DFT results

## otherwise H-covered Si(001)-2×1, band of the bend of SiH bonded to B and two Si (mixed with the rock of BH2 bonded to Ge and Si; one mode per cell) at the reacting site after the step BH3(g) → BH2* + H* (at the two atoms of one dimer (bare Si and bare Ge)), 2.4 nm² cell
GGA-PBEsol results
remark: not checked against measurements; the product may have lower forms
out-of-plane IR intensity per cell: 0.0 km/mol

## (101) surface of α-cristobalite SiO₂ with 4.9 Q³ silanols/nm², band of the bend of OH bonded to Si (the highest in wavenumber of 3 such; one mode per cell) at the reacting site after the step O-SiH2I* + H2O → O-SiH2(OH)* + HI (earlier: SiH2I2 binds at O-H and loses I as HI), 1.6 nm² supercell
GGA-PBEsol results
remark: not checked against measurements; the product may have lower forms; rough, from few k-points
infrared intensity per cell, sum of the two in-plane polarizations: 150 km/mol